Computed values

Pr₃Os₄Ge₁₃ (Pm3̄n, cubic) by r2SCAN meta-GGA → density of states at the Fermi energy 0.43 per eV per atom
Sc₆MgPd₅ (Immm, orthorhombic) by r2SCAN meta-GGA → density of states at the Fermi energy 0.68 per eV per atom
Y₂Fe₁₇C₃ (R3̄m, rhombohedral) by r2SCAN meta-GGA → density of states at the Fermi energy 0.52 per eV per atom
Sr₆Au₅P (Immm, orthorhombic) by r2SCAN meta-GGA → density of states at the Fermi energy 0.47 per eV per atom
Ni₅ZnGa₂ (Cmmm, orthorhombic) by r2SCAN meta-GGA → density of states at the Fermi energy 0.27 per eV per atom
SrGa2Al4 (Cmmm) by r2SCAN meta-GGA → density of states at the Fermi energy 0.39 per eV per atom
AgIn₅Ga₂ (Cmcm, orthorhombic) by r2SCAN meta-GGA → density of states at the Fermi energy 0.40 per eV per atom
Ba₂Rh₄Sb₃As (P4̄m2, tetragonal) by r2SCAN meta-GGA → density of states at the Fermi energy 0.53 per eV per atom
W₆Mo₂Cr (Fmmm, orthorhombic) by r2SCAN meta-GGA → density of states at the Fermi energy 0.46 per eV per atom
GdNi₂B₂C (I4/mmm, tetragonal) by r2SCAN meta-GGA → density of states at the Fermi energy 0.41 per eV per atom
Ni₂Si₃ (P6₃/mmc, hexagonal) by r2SCAN meta-GGA → density of states at the Fermi energy 0.27 per eV per atom
LaAu₃Ga₂ (C2/m, monoclinic) by r2SCAN meta-GGA → density of states at the Fermi energy 0.49 per eV per atom